scalar-relativistic r2SCAN gives an isolated pair of neutral Mg and Si atoms (lowest electronic state found, positive if the Si end is positive) a dipole moment at R = 1.4 Å of -2.19 D, a dipole moment at R = 1.5 Å of -2.56 D, a dipole moment at R = 1.6 Å of -1.67 D, a dipole moment at R = 1.8 Å of -2.33 D, a dipole moment at R = 2 Å of -2.75 D and a dipole moment at R = 2.2 Å of -3.04 D. ωB97M-V without VV10//ωB97X-D3(BJ) gives gaseous PdOCl (name: chlorooxopalladium) a permanent dipole moment (PDM) of 1.93 D. ωB97M-V without VV10//ωB97X-D3(BJ) gives gaseous BBr (name: boron monobromide) a permanent dipole moment (PDM) of 1.40 D and an average static electronic dipole polarizability of 6.07 Å³. scalar-relativistic r2SCAN predicts that an isolated system of one neutral palladium atom and one neutral cadmium atom (lowest electronic state found, positive if the Cd end is positive) has a dipole moment at R = 0.35 Å of -0.38 D, a dipole moment at R = 0.4 Å of -0.97 D, a dipole moment at R = 0.45 Å of -1.14 D, a dipole moment at R = 0.5 Å of -1.31 D, a dipole moment at R = 0.6 Å of 0.79 D and a dipole moment at R = 0.7 Å of 0.45 D. PBE0-D3(BJ) gives gaseous RuF3 a dipole moment of the molecule, μ of 2.51 D, a HOMO level of -8.29 eV, a calculated HOMO/LUMO gap, ΔE$_{H}$-L of 3.76 eV, a vibrational zero-point energy of 15.0 kJ/mol, a molar entropy under standard conditions of pressure, 298 K of 321 J/(mol K) and a harmonic vibrational frequency of the most intense IR band of 700 cm⁻¹. ωB97X-D3(BJ) gives gaseous HfClI3 an electric dipole magnitude of 0.43 D. ωB97M-V without VV10//ωB97X-D3(BJ) predicts that gaseous Cr(CO)2 (name: dicarbonylchromium) (remark: spin-contaminated) has a permanent dipole moment (PDM) of 3.32 D. PBE0-D3(BJ) gives gaseous Ta(NtBu)(OiPr)3 a dipole moment of the molecule, μ of 0.97 D, a HOMO level of -6.74 eV, a calculated HOMO/LUMO gap, ΔE$_{H}$-L of 6.50 eV, a vibrational zero-point energy of 1106.7 kJ/mol, a molar entropy under standard conditions of pressure, 298 K of 691 J/(mol K) and a harmonic vibrational frequency of the most intense IR band of 1172 cm⁻¹. PBE0-D3(BJ) gives gaseous Zr(NMe2)(OH)3 a dipole moment of the molecule, μ of 0.51 D, a HOMO level of -6.15 eV, a calculated HOMO/LUMO gap, ΔE$_{H}$-L of 5.75 eV, a vibrational zero-point energy of 310.1 kJ/mol, a molar entropy under standard conditions of pressure, 298 K of 464 J/(mol K) and a harmonic vibrational frequency of the most intense IR band of 4010 cm⁻¹. PBE0-D3(BJ) gives gaseous WOCl4(thf) (thf: tetrahydrofuran) a dipole moment of the molecule, μ of 5.68 D, a HOMO level of -8.46 eV, a calculated HOMO/LUMO gap, ΔE$_{H}$-L of 4.14 eV, a vibrational zero-point energy of 337.2 kJ/mol, a molar entropy under standard conditions of pressure, 298 K of 507 J/(mol K) and a harmonic vibrational frequency of the most intense IR band of 364 cm⁻¹. scalar-relativistic r2SCAN predicts that an isolated pair of neutral H and Fe atoms (lowest electronic state found, positive if the Fe end is positive) has a dipole moment at R = 1.2 Å of 1.88 D and a dipole moment at R = 1.3 Å of 2.06 D. scalar-relativistic r2SCAN predicts that an isolated system of one neutral magnesium atom and one neutral tantalum atom (lowest electronic state found, positive if the Ta end is positive) has a dipole moment at R = 2 Å of 0.43 D, a dipole moment at R = 2.2 Å of 0.59 D, a dipole moment at R = 2.4 Å of 0.62 D and a dipole moment at R = 2.6 Å of 0.59 D. rev-vdW-DF2 predicts that gaseous AlC9H19O2, the monomer of Al2(C5H9O2)2(Et)4 (C5H9O2 has SMILES [O-]CC1CCCO1) (from the crystal with space group P21/c, 4 formula units per primitive cell) has a magnitude of the molecular dipole of 5.52 D. ωB97M-V without VV10//ωB97X-D3(BJ) predicts that gaseous Ru(allyl)Br(CO)2 (name: (allyl)bromodicarbonylruthenium) has a permanent dipole moment (PDM) of 4.97 D. ωB97X-D3(BJ) gives gaseous MoO(NH2NH)(OH)I2 an electric dipole magnitude of 5.35 D. PBE0-D3(BJ) gives gaseous GeH3(SH) a dipole moment of the molecule, μ of 1.32 D, a HOMO level of -7.31 eV, a calculated HOMO/LUMO gap, ΔE$_{H}$-L of 6.79 eV, a vibrational zero-point energy of 85.1 kJ/mol, a molar entropy under standard conditions of pressure, 298 K of 287 J/(mol K) and a harmonic vibrational frequency of the most intense IR band of 2153 cm⁻¹. ωB97X-D3(BJ) predicts that gaseous IrH(acac)Cl(CO)2 (acac: acetylacetonate) has an electric dipole magnitude of 3.90 D. scalar-relativistic r2SCAN predicts that an isolated system of one neutral hydrogen atom and one neutral platinum atom (lowest electronic state found, positive if the Pt end is positive) has a dipole moment at R = 0.3 Å of 0.17 D, a dipole moment at R = 0.35 Å of 0.23 D, a dipole moment at R = 0.4 Å of 0.27 D, a dipole moment at R = 0.45 Å of 0.30 D, a dipole moment at R = 0.5 Å of 0.31 D and a dipole moment at R = 0.6 Å of 0.35 D. scalar-relativistic r2SCAN predicts that an isolated system of one neutral gallium atom and one neutral barium atom (lowest electronic state found, positive if the Ba end is positive) has a dipole moment at R = 0.7 Å of 1.96 D, a dipole moment at R = 0.8 Å of 1.73 D, a dipole moment at R = 0.9 Å of 2.84 D, a dipole moment at R = 1 Å of 3.92 D, a dipole moment at R = 1.1 Å of 4.83 D and a dipole moment at R = 1.2 Å of 5.47 D. ωB97X-D3(BJ) predicts that gaseous Hf(OSiCl(OSiH3)2)Cp2Cl has an electric dipole magnitude of 4.59 D. ωB97M-V without VV10//ωB97X-D3(BJ) predicts that gaseous Zn(NiPr2) (name: (diisopropylamido)zinc) has a permanent dipole moment (PDM) of 0.19 D. PBE0-D3(BJ) predicts that gaseous [Al(NCO)3]2 has a dipole moment of the molecule, μ of 0.01 D, a HOMO level of -8.91 eV, a calculated HOMO/LUMO gap, ΔE$_{H}$-L of 7.33 eV, a vibrational zero-point energy of 226.7 kJ/mol, a molar entropy under standard conditions of pressure, 298 K of 648 J/(mol K) and a harmonic vibrational frequency of the most intense IR band of 2389 cm⁻¹. ωB97X-V predicts that gaseous Ni(CH3N(CH3)CHCH(CH3)O)(dmap) (dmap: 1-dimethylamino-2-propoxide) (remark: spin-contaminated) has an electric dipole magnitude of 1.57 D. ωB97X-D3(BJ) gives gaseous CoH(OSi(OH)(OSiH3)2)Cp(CO) an electric dipole magnitude of 4.97 D.